Computed values

Task: estimate the PBE result for the (010) face of Mg2ZnSi3N6 in Cm, monoclinic (13.8 Å film).
Answer: surface formation energy 0.88 J/m2

Task: estimate the HSEsol result for the (11-20) face of GaAl4Sb5 in R3m, rhombohedral (8.7 Å film).
Answer: calculated minimum direct energy gap 1.751 eV
In the lab, Al0.8Ga0.2Sb (alloy, F-43m) shows a band gap of 1.49 eV (300 K, cast ingot, p-type 8.6e17 to 2.8e18 cm-3, optical).

Task: estimate the LDA result for the (110) face of SnSSe in Imma, orthorhombic (8.0 Å film).
Answer: conduction band minimum below the vacuum level 5.22 eV

Q: What does RPBE give for a slab model of the (11-20) surface of PtCu (about 10 Å thick ({110} on the underlying cubic axes), with Co for the outermost Cu)?
A: The E_vac − EF is 4.48 eV.

Q: What does rev-vdW-DF2 give for a two-dimensional crystal of ZrSeS2 in Pm, monoclinic (1 layer)?
A: The calculated minimum direct energy gap is 0.857 eV.

Task: estimate the PET-MAD-S 1.6 (machine-learned potential) result for AlGa3As4 in Pm-3m, cubic.
Answer: bulk modulus B 83 GPa

Task: estimate the LDA result for Si4Ge3C in P-43m, cubic.
Answer: DOS within ~0.4 eV of EF 0.089 states/eV per atom

Task: estimate the PBE+D3(BJ) result for InAlSb2 in P3m1 (under -1.2% of biaxial strain in the (0001) plane).
Answer: calculated largest gap near EF 0.228 eV and calculated highest occupied to lowest unoccupied eigenvalue gap 0.228 eV

Q: What does r²SCAN give for the (11-20) surface of Y2Sc2Si3 in P-6m2 (7.1 Å film)?
A: The DOS within ~0.2 eV of EF is 0.744 states/eV per atom.

Q: What does MEAM (force field) give for the (110) surface of rock-salt TiN in Fm-3m (17.8 Å film)?
A: The surface formation energy is 2.46 J/m2.

Q: What does rVV10 give for Al2BN3 in Amm2?
A: The atomic volume is 11.7 Å³ per atom.

Q: What does PBEsol give for Au4ZnCd3 in R-3m, rhombohedral?
A: The formation energy is -0.09 eV per atom.

Q: What does PET-OMat-S (machine-learned potential) give for the (110) face of face-centered cubic silver (8.6 Å film)?
A: The surface formation energy is 0.83 J/m2.
Experimentally, Ag (Fm-3m) has a mean surface energy of 1.14 J/m² (crystal-vapor).

Q: What does MS2 give for Mn4CoNiCu2Sb4 in I-42m, tetragonal?
A: The total magnetic moment per atom is 1.42 Bohr magnetons per atom.

Q: What does r²SCAN give for the (010) face of Ti6C5N in C2/m, monoclinic (13.5 Å film)?
A: The DOS within ~0.2 eV of EF is 0.276 states/eV per atom.

Task: estimate the PBE result for the (110) face of HfReS2Te2 in Imm2, orthorhombic (15.8 Å film).
Answer: surface formation energy 0.33 J/m2

Q: What does LAK give for Y replacing Sr (12-fold site) in n = 2 Ruddlesden–Popper Sr3Ti2O7 (1 in 6) (remark: doubtful: it includes the strain energy of another functional's geometry)?
A: The substitution energy E_sub is 0.20 eV.

Task: estimate the PBE result for HfGe2TiO8 in Cmmm, orthorhombic.
Answer: unit-cell parameter a 6.499 Å, b lattice parameter 6.602 Å and c-axis lattice parameter 5.977 Å

Task: estimate the PBEsol result for a neutral O vacancy in NbO in Pm-3m (24-atom cell, O-rich).
Answer: defect formation energy 6.05 eV

Task: estimate the revPBE result for Ta5Sb2As2 in C2/m.
Answer: DOS within ~0.4 eV of EF 0.363 states/eV per atom

Q: What does PBEsol give for La3In4Ge in I4/mcm, tetragonal?
A: The formation energy is -0.64 eV per atom.

Q: What does PET-MAD-S 1.6 (machine-learned potential) give for the (11-20) face of AuCuSn2 in P-3m1, trigonal (6.3 Å film)?
A: The surface formation energy is 0.83 J/m2.

Q: What does PBEsol give for the (11-20) face of MgCd3SSe3 in R3m, rhombohedral (4.2 Å film)?
A: The mean nearest-neighbour distance is 2.503 Å, the slab thickness between the outermost nuclei is 2.689 Å and the minimum atomic pair distance r_min is 2.448 Å.

Q: What does PBEsol give for As replacing Ge (next to 1 C) in Ge3Si2C in Cm, monoclinic (1 in 18)?
A: The unit-cell parameter a is 12.19 Å, the b lattice parameter is 3.656 Å, the c-axis lattice parameter is 5.192 Å, the average distance from the dopant site to its nearest neighbor is 2.013 Å and the per-atom volume change ΔV/V0 is 0.239 %.

Task: estimate the PBEsol+D3(BJ) result for the (11-20) face of AuAg in P-6m2, hexagonal (8.7 Å film).
Answer: E_vac − EF 4.68 eV

Task: estimate the r²SCAN result for Hf3ZrTi2N6 in P-1, triclinic.
Answer: unit-cell parameter a 3.156 Å, b lattice parameter 5.444 Å and c-axis lattice parameter 8.323 Å

Q: What does PET-OMAD-S (machine-learned potential) give for TiMoGe2Si2 in C2, monoclinic?
A: The Hill-averaged shear modulus GH is 104.7 GPa, the VRH-averaged elastic modulus E is 255.7 GPa, the VRH Poisson's ratio is 0.221, the polycrystalline longitudinal elastic wave velocity vl is 6.617 km/s, the speed of sound (shear waves, polycrystal) is 3.958 km/s and the Debye temperature from elastic constants is 537.2 K.

Q: What does revPBE give for L12 Fe3Pt in Pm-3m, cubic?
A: The DOS within ~0.2 eV of EF is 1.046 states/eV per atom, the average Fermi velocity is 3.267 10⁵ m/s, the degree of spin polarisation around EF is -59.30 % and the largest local magnetic moment (spin contribution) is 2.720 μ_B.
In the lab, it shows an ordered moment of 2.7 μB (Cu3Au type, for Fe, 4.2 K, atomically ordered).

Q: What does PBE give for a two-dimensional crystal of Mo3TeSe5 (remark: doubtful: the cell and its end members may not have kept one structure)?
A: The E_mix (reference: MoTe2 and MoSe2 sheets of the same type) is 5.992 meV atom⁻¹.

Task: estimate the PBE+D3 result for Ge18SnC5 in P31m, trigonal (remark: doubtful: it includes the strain energy of another functional's geometry).
Answer: formation energy 0.49 eV per atom

Task: estimate the PET-OMat-S (machine-learned potential) result for a neutral vacancy on the Mg sublattice in antifluorite magnesium silicide (24-atom cell, Mg-rich).
Answer: defect formation energy 1.73 eV

Q: What does r²SCAN give for a two-dimensional crystal of 3R-molybdenum disulfide (3 layers)?
A: The hole effective mass (harmonic mean over directions) is 0.727 m₀.